First-principles data

Q: What does r2SCAN+rVV10 give for orthorhombic C5H5BF4KNO in Pbcm?
A: The K 3p PDOS per atom integrated over occupied states is 6.0, the VBM-referenced center of mass of the occupied K 3p partial DOS is -11.02 eV, the B 2p PDOS per atom integrated over occupied states is 1.0, the VBM-referenced center of mass of the occupied B 2p partial DOS is -5.52 eV, the C 2p PDOS per atom integrated over occupied states is 2.7 and the VBM-referenced center of mass of the occupied C 2p partial DOS is -4.44 eV.

Q: What does r2SCAN give for hexagonal ordered LaNiSb0.5As0.5 in P-6m2?
A: The Sb 5s PDOS per atom integrated over occupied states is 1.5, the Sb 5s-band center vs. E_F (occupied states) is -9.85 eV, the Sb 5p PDOS per atom integrated over occupied states is 3.7, the Sb 5p-band center vs. E_F (occupied states) is -3.12 eV, the As 4s PDOS per atom integrated over occupied states is 1.5 and the As 4s-band center vs. E_F (occupied states) is -11.26 eV.

Task: estimate the r2SCAN result for Ta2Pt9Zn in P4/mmm.
Answer: Ta 5d PDOS per atom integrated over occupied states 3.8, Ta 5d-band center vs. E_F (occupied states) -4.63 eV, Pt 5d PDOS per atom integrated over occupied states 9.0, Pt 5d-band center vs. E_F (occupied states) -4.20 eV, Zn 3d PDOS per atom integrated over occupied states 10 and Zn 3d-band center vs. E_F (occupied states) -7.60 eV

Task: estimate the r2SCAN result for Au5Ge2 in C2/c.
Answer: Au 5d PDOS per atom integrated over occupied states 9.7, Au 5d-band center vs. E_F (occupied states) -4.56 eV, Ge 4s PDOS per atom integrated over occupied states 1.7, Ge 4s-band center vs. E_F (occupied states) -8.39 eV, Ge 4p PDOS per atom integrated over occupied states 2.7 and Ge 4p-band center vs. E_F (occupied states) -3.98 eV

Q: What does r2SCAN give for hexagonal AlV4C2Sb in P-6m2?
A: The V 3d PDOS per atom integrated over occupied states is 3.9, the V 3d-band center vs. E_F (occupied states) is -2.53 eV, the Al 3p PDOS per atom integrated over occupied states is 2.3, the Al 3p-band center vs. E_F (occupied states) is -3.14 eV, the C 2p PDOS per atom integrated over occupied states is 3.3 and the C 2p-band center vs. E_F (occupied states) is -4.50 eV.

Q: What does r2SCAN give for monoclinic Bi3SrBa4O12 in C2/m?
A: The O 2p PDOS per atom integrated over occupied states is 5.1 and the O 2p-band center vs. E_F (occupied states) is -2.57 eV.

Q: What does r2SCAN+rVV10 give for orthorhombic In3TlBr4 in Cmmm?
A: The Tl 6s PDOS per atom integrated over occupied states is 2.0, the VBM-referenced center of mass of the occupied Tl 6s partial DOS is -4.92 eV, the Tl 6p PDOS per atom integrated over occupied states is 0.8, the In 5s PDOS per atom integrated over occupied states is 1.9, the VBM-referenced center of mass of the occupied In 5s partial DOS is -3.20 eV and the In 5p PDOS per atom integrated over occupied states is 0.8.

Q: What does r2SCAN give for orthorhombic Ni4Fe in Immm?
A: The Fe 3d PDOS per atom integrated over occupied states is 6.6, the Fe 3d-band center vs. E_F (occupied states) is -3.33 eV, the Ni 3d PDOS per atom integrated over occupied states is 8.8 and the Ni 3d-band center vs. E_F (occupied states) is -2.39 eV.

Task: estimate the r2SCAN result for monoclinic CuPd4Ti in C2/m.
Answer: Ti 3d PDOS per atom integrated over occupied states 2.6, Ti 3d-band center vs. E_F (occupied states) -2.67 eV, Pd 4d PDOS per atom integrated over occupied states 9.3, Pd 4d-band center vs. E_F (occupied states) -3.06 eV, Cu 3d PDOS per atom integrated over occupied states 9.7 and Cu 3d-band center vs. E_F (occupied states) -2.55 eV

Q: What does r2SCAN+U+rVV10 give for monoclinic Co(H2SeO3)2Cl2·2H2O in P2_1/c?
A: The Cl 3p PDOS per atom integrated over occupied states is 5.6, the VBM-referenced center of mass of the occupied Cl 3p partial DOS is -1.38 eV, the O 2p PDOS per atom integrated over occupied states is 4.8 and the VBM-referenced center of mass of the occupied O 2p partial DOS is -4.03 eV.

Q: What does r2SCAN+U give for orthorhombic ordered K0.5Li0.5PuO2 in Cmcm?
A: The O 2p PDOS per atom integrated over occupied states is 4.9 and the VBM-referenced center of mass of the occupied O 2p partial DOS is -4.06 eV.

Q: What does r2SCAN+rVV10 give for monoclinic Pu2CeK3S6 in C2/m?
A: The K 3p PDOS per atom integrated over occupied states is 6.0, the VBM-referenced center of mass of the occupied K 3p partial DOS is -14.54 eV, the Ce 5d PDOS per atom integrated over occupied states is 1.7, the Ce 4f PDOS per atom integrated over occupied states is 1.2, the VBM-referenced center of mass of the occupied Ce 4f partial DOS is -0.28 eV and the Pu 6d PDOS per atom integrated over occupied states is 2.0.

Q: What does r2SCAN give for BaAgW2O8 in P-1?
A: The O 2p PDOS per atom integrated over occupied states is 4.9 and the VBM-referenced center of mass of the occupied O 2p partial DOS is -3.23 eV.

Task: estimate the r2SCAN+rVV10 result for monoclinic USm2K2Se6 in C2/m.
Answer: K 3p PDOS per atom integrated over occupied states 6.0, VBM-referenced center of mass of the occupied K 3p partial DOS -13.81 eV, Sm 5d PDOS per atom integrated over occupied states 1.8, U 6d PDOS per atom integrated over occupied states 2.3, U 5f PDOS per atom integrated over occupied states 2.9 and VBM-referenced center of mass of the occupied U 5f partial DOS -0.60 eV

Q: What does r2SCAN give for orthorhombic LaSrGe2 in Pmc2_1?
A: The Ge 4p PDOS per atom integrated over occupied states is 3.1 and the Ge 4p-band center vs. E_F (occupied states) is -2.41 eV.

Q: What does r2SCAN give for tetragonal ordered SrRuGe0.5Si0.5 in P4mm?
A: The Ru 4d PDOS per atom integrated over occupied states is 7.7, the Ru 4d-band center vs. E_F (occupied states) is -2.27 eV, the Ge 4s PDOS per atom integrated over occupied states is 1.5, the Ge 4s-band center vs. E_F (occupied states) is -9.00 eV, the Ge 4p PDOS per atom integrated over occupied states is 3.2 and the Ge 4p-band center vs. E_F (occupied states) is -3.01 eV.

Q: What does r2SCAN give for monoclinic Zn3Mn2Cr4C3 in C2/c?
A: The C 2p PDOS per atom integrated over occupied states is 3.4 and the C 2p-band center vs. E_F (occupied states) is -4.55 eV.

Task: estimate the r2SCAN+rVV10 result for rhombohedral Y8Ge3CTe4 in R-3m.
Answer: Y 4d PDOS per atom integrated over occupied states 1.9, Ge 4s PDOS per atom integrated over occupied states 1.4, Ge 4s-band center vs. E_F (occupied states) -7.77 eV, Ge 4p PDOS per atom integrated over occupied states 3.3, Ge 4p-band center vs. E_F (occupied states) -1.30 eV and C 2p PDOS per atom integrated over occupied states 3.4

Task: estimate the r2SCAN result for trigonal HfAgKF6 in P312.
Answer: K 3p PDOS per atom integrated over occupied states 6.0, VBM-referenced center of mass of the occupied K 3p partial DOS -11.19 eV, Ag 4d PDOS per atom integrated over occupied states 10, VBM-referenced center of mass of the occupied Ag 4d partial DOS -0.50 eV, Hf 5d PDOS per atom integrated over occupied states 1.4 and VBM-referenced center of mass of the occupied Hf 5d partial DOS -4.65 eV

Task: estimate the r2SCAN result for orthorhombic NiHoGe in Pnma.
Answer: Ho 5d PDOS per atom integrated over occupied states 2.2, Ho 5d-band center vs. E_F (occupied states) -2.70 eV, Ni 3d PDOS per atom integrated over occupied states 8.8, Ni 3d-band center vs. E_F (occupied states) -1.86 eV, Ge 4s PDOS per atom integrated over occupied states 1.3 and Ge 4s-band center vs. E_F (occupied states) -8.98 eV

Q: What does r2SCAN give for tetragonal Ir5WMg2B2 in P4/mbm?
A: The W 5d PDOS per atom integrated over occupied states is 4.9, the W 5d-band center vs. E_F (occupied states) is -3.74 eV, the Ir 5d PDOS per atom integrated over occupied states is 8.0, the Ir 5d-band center vs. E_F (occupied states) is -3.81 eV, the B 2p PDOS per atom integrated over occupied states is 2.7 and the B 2p-band center vs. E_F (occupied states) is -5.68 eV.

Task: estimate the r2SCAN result for cubic Cr2Mo in Fd-3m.
Answer: Mo 4d PDOS per atom integrated over occupied states 5.2, Mo 4d-band center vs. E_F (occupied states) -2.53 eV, Cr 3d PDOS per atom integrated over occupied states 5.1 and Cr 3d-band center vs. E_F (occupied states) -2.21 eV

Task: estimate the r2SCAN+rVV10 result for (NH4)2SO3·H2O in P21/c.
Answer: N 2p PDOS per atom integrated over occupied states 4.3, VBM-referenced center of mass of the occupied N 2p partial DOS -7.50 eV, H 1s PDOS per atom integrated over occupied states 0.4, VBM-referenced center of mass of the occupied H 1s partial DOS -7.72 eV, S 3p PDOS per atom integrated over occupied states 2.1 and VBM-referenced center of mass of the occupied S 3p partial DOS -4.83 eV

Q: What does r2SCAN give for Ca4Au5Si3 in Cm?
A: The Au 5d PDOS per atom integrated over occupied states is 9.7, the Au 5d-band center vs. E_F (occupied states) is -5.04 eV, the Si 3p PDOS per atom integrated over occupied states is 3.6 and the Si 3p-band center vs. E_F (occupied states) is -3.14 eV.

Task: estimate the r2SCAN result for Ca2CuN in Cmcm.
Answer: Cu 3d PDOS per atom integrated over occupied states 9.9, Cu 3d-band center vs. E_F (occupied states) -2.57 eV, N 2p PDOS per atom integrated over occupied states 4.8 and N 2p-band center vs. E_F (occupied states) -1.63 eV

Task: estimate the r2SCAN result for hexagonal Bi3Ga3Sc10 in P-62m.
Answer: Bi 6s PDOS per atom integrated over occupied states 1.6, Bi 6s-band center vs. E_F (occupied states) -11.84 eV, Bi 6p PDOS per atom integrated over occupied states 3.9 and Bi 6p-band center vs. E_F (occupied states) -3.38 eV

Q: What does r2SCAN+rVV10 give for monoclinic SmAg(C2O4)(SO4)·2H2O in P2_1/c?
A: The Ag 4d PDOS per atom integrated over occupied states is 9.9, the VBM-referenced center of mass of the occupied Ag 4d partial DOS is -1.30 eV, the Sm 5d PDOS per atom integrated over occupied states is 1.1, the VBM-referenced center of mass of the occupied Sm 5d partial DOS is -5.13 eV, the H 1s PDOS per atom integrated over occupied states is 0.4 and the VBM-referenced center of mass of the occupied H 1s partial DOS is -8.04 eV.

Q: What does r2SCAN give for YZr2NiCu2Al3 in Amm2?
A: The Y 4d PDOS per atom integrated over occupied states is 2.3, the Y 4d-band center vs. E_F (occupied states) is -2.12 eV, the Zr 4d PDOS per atom integrated over occupied states is 3.1, the Zr 4d-band center vs. E_F (occupied states) is -1.83 eV, the Ni 3d PDOS per atom integrated over occupied states is 8.9 and the Ni 3d-band center vs. E_F (occupied states) is -2.21 eV.

Q: What does r2SCAN give for Y4Rh3Ge in Pmm2?
A: The Y 4d PDOS per atom integrated over occupied states is 1.9, the Y 4d-band center vs. E_F (occupied states) is -2.02 eV, the Rh 4d PDOS per atom integrated over occupied states is 8.5, the Rh 4d-band center vs. E_F (occupied states) is -2.19 eV, the Ge 4s PDOS per atom integrated over occupied states is 1.3 and the Ge 4s-band center vs. E_F (occupied states) is -8.72 eV.

Task: estimate the r2SCAN result for cubic Cu3Ta3N in Fd-3m.
Answer: Ta 5d PDOS per atom integrated over occupied states 3.9, Ta 5d-band center vs. E_F (occupied states) -2.83 eV, Cu 3d PDOS per atom integrated over occupied states 9.7, Cu 3d-band center vs. E_F (occupied states) -3.24 eV, N 2p PDOS per atom integrated over occupied states 4.0 and N 2p-band center vs. E_F (occupied states) -6.90 eV

Task: estimate the r2SCAN result for tetragonal Rh3Hf5 in P4/mmm.
Answer: Hf 5d PDOS per atom integrated over occupied states 3.0, Hf 5d-band center vs. E_F (occupied states) -2.27 eV, Rh 4d PDOS per atom integrated over occupied states 8.3 and Rh 4d-band center vs. E_F (occupied states) -3.26 eV

Task: estimate the r2SCAN result for orthorhombic BiIn5Ca2 in Pbam.
Answer: In 5s PDOS per atom integrated over occupied states 1.4, In 5s-band center vs. E_F (occupied states) -5.03 eV, In 5p PDOS per atom integrated over occupied states 2.1, In 5p-band center vs. E_F (occupied states) -2.81 eV, Bi 6s PDOS per atom integrated over occupied states 1.8 and Bi 6s-band center vs. E_F (occupied states) -10.92 eV